First-principles data

Compound  Space group  Theory  ΘD (elastic) [K]
Ge3Si6C  Cm  MACE-MPA-0 (machine-learned potential)  429.8
In2Al2PSb3  P3m1  DFT (PBEsol)  237.0
Cu2Au7  P-31m  HSE06 hybrid DFT  141.3
AlRh2Si  P4/mmm  DFT (PBEsol)  449.1